Computed values

Task: estimate the PET-OMAD-S+D3(BJ) (machine-learned potential) result for neutral S<sub>i</sub> in HfSTe (P2<sub>1</sub>/m, no. 11) (pure-element reservoirs, 24-atom supercell).
Answer: defect formation energy 1.16 eV

Task: estimate the mBEEF result for neutral V<sub>Al</sub> (12-fold site) in YPdAl<sub>5</sub> (P4/mmm, no. 123) (pure-element reservoirs, 28-atom supercell) (remark: doubtful: it includes the strain energy of another functional's geometry).
Answer: defect formation energy 1.49 eV

Q: What does DFT-LDA give for a neutral Si vacancy in SrIr2Si2 (I4/mmm) (45-atom cell, from the pure elements) (remark: doubtful: it includes the strain energy of another functional's geometry)?
A: The defect formation energy is 3.70 eV.

Task: estimate the BEEF-vdW result for neutral Ge<sub>Co</sub> in TiRuCoGe (F-43m, no. 216) (pure-element reservoirs, 32-atom supercell) (remark: doubtful: it includes the strain energy of another functional's geometry).
Answer: defect formation energy 2.48 eV

Task: estimate the DFT (PBEsol) result for neutral V<sub>Pt</sub> in BaPtZn<sub>3</sub> (I4mm, no. 107) (pure-element reservoirs, 25-atom supercell).
Answer: defect formation energy 1.76 eV

Task: estimate the PET-MAD-S 1.6 (machine-learned potential) result for neutral V<sub>Co</sub> in Nb<sub>3</sub>Co (Pm-3n, no. 223) (32-atom simulation cell, Nb-rich chemical potentials).
Answer: defect formation energy 2.62 eV

Task: estimate the HSE06+D3(BJ) result for neutral Zr<sub>Hf</sub> (next to 4 S) in Hf<sub>3</sub>ZrS<sub>7</sub>Te (Pm, no. 6) (pure-element reservoirs, 24-atom supercell) (remark: doubtful: it includes the strain energy of another functional's geometry).
Answer: defect formation energy -0.02 eV

Task: estimate the HSE06 hybrid DFT result for a neutral Sc-on-Fe antisite (site 1 of 2) in LaScFe2O6 (R3) (40-atom cell, from the pure elements) (remark: doubtful: it includes the strain energy of another functional's geometry).
Answer: defect formation energy -5.06 eV

Task: estimate the DFT (PBEsol) result for a neutral F interstitial in Ba4SrTe5 (R-3m) (30-atom cell, from the pure elements).
Answer: defect formation energy -2.89 eV

Q: What does DFT (PBEsol) give for a neutral In vacancy (next to 1 In and 3 Te) in InGaSTe (Pm) (32-atom cell, from the pure elements)?
A: The defect formation energy is 2.20 eV.

Q: What does PET-OMAD-S+D3(BJ) (machine-learned potential) give for neutral V<sub>Al</sub> (next to 4 As) in In<sub>3</sub>Al<sub>3</sub>P<sub>2</sub>As<sub>4</sub> (C222, no. 21) (pure-element reservoirs, 24-atom supercell)?
A: The defect formation energy is 3.51 eV.

Q: What does SCAN give for neutral O<sub>i</sub> in B-Ta<sub>2</sub>O<sub>5</sub> (C2/c, no. 15) (28-atom simulation cell, Ta-rich chemical potentials) (remark: doubtful: it includes the strain energy of another functional's geometry)?
A: The defect formation energy is 6.14 eV.

Task: estimate the MACE-MPA-0 (machine-learned potential) result for a neutral Zn vacancy (next to 1 S and 3 Se) in Cd5Zn2S6Se (R3m) (42-atom cell, from the pure elements).
Answer: defect formation energy 3.03 eV

Q: What does AM05 give for neutral Pt<sub>Ta</sub> in Ta<sub>2</sub>PtAl<sub>3</sub> (R-3m, no. 166) (pure-element reservoirs, 24-atom supercell) (remark: doubtful: it includes the strain energy of another functional's geometry)?
A: The defect formation energy is 0.63 eV.

Task: estimate the HSE06 hybrid DFT result for neutral H<sub>i</sub> in CaNi<sub>4</sub>Al<sub>8</sub> (C2/m, no. 12) (pure-element reservoirs, 26-atom supercell) (remark: doubtful: it includes the strain energy of another functional's geometry).
Answer: defect formation energy 0.23 eV

Q: What does HSE06 hybrid DFT give for neutral B<sub>i</sub> in Ti<sub>2</sub>InN (R3m, no. 160) (pure-element reservoirs, 28-atom supercell) (remark: doubtful: it includes the strain energy of another functional's geometry)?
A: The defect formation energy is 2.06 eV.

Q: What does HSE06 hybrid DFT give for a neutral Ca vacancy in CaPdRuGe2 (I-4m2) (25-atom cell, from the pure elements) (remark: doubtful: it includes the strain energy of another functional's geometry)?
A: The defect formation energy is 3.33 eV.

Q: What does MACE-MPA-0 (machine-learned potential) give for neutral V<sub>Cd</sub> (site 2 of 3) in Cd<sub>6</sub>S<sub>5</sub>Se (C2, no. 5) (pure-element reservoirs, 36-atom supercell)?
A: The defect formation energy is 2.50 eV.

Task: estimate the SevenNet-l3i5 (machine-learned potential) result for neutral V<sub>Al</sub> (site 1 of 5) in InAl<sub>5</sub>N<sub>4</sub>P<sub>2</sub> (Cm, no. 8) (pure-element reservoirs, 36-atom supercell).
Answer: defect formation energy 0.88 eV

Task: estimate the MS1 result for neutral V<sub>Hf</sub> in HfTiZnGa (I-4m2, no. 119) (pure-element reservoirs, 32-atom supercell) (remark: doubtful: it includes the strain energy of another functional's geometry).
Answer: defect formation energy 1.93 eV

Q: What does DFT (PBEsol) give for neutral Y<sub>i</sub> in Y<sub>6</sub>NiIn<sub>2</sub> (P-62m, no. 189) (pure-element reservoirs, 27-atom supercell)?
A: The defect formation energy is 1.96 eV.

Q: What does PET-OMAD-S (machine-learned potential) give for neutral V<sub>Si</sub> (site 4 of 5) in GeSi<sub>11</sub> (P31m, no. 157) (36-atom simulation cell, Ge-rich chemical potentials)?
A: The defect formation energy is 3.55 eV.

Task: estimate the r2SCAN+D3(BJ) result for neutral Ru<sub>In</sub> in RuIn<sub>2</sub>BiO<sub>8</sub> (Cmmm, no. 65) (pure-element reservoirs, 24-atom supercell) (remark: doubtful: it includes the strain energy of another functional's geometry).
Answer: defect formation energy 1.30 eV

Q: What does HSE06+D3(BJ) give for neutral V<sub>Br</sub> (next to 1 Cd and 2 Sn) in Cd<sub>2</sub>SnBr<sub>6</sub> (C2/m, no. 12) (pure-element reservoirs, 36-atom supercell) (remark: doubtful: it includes the strain energy of another functional's geometry)?
A: The defect formation energy is 3.05 eV.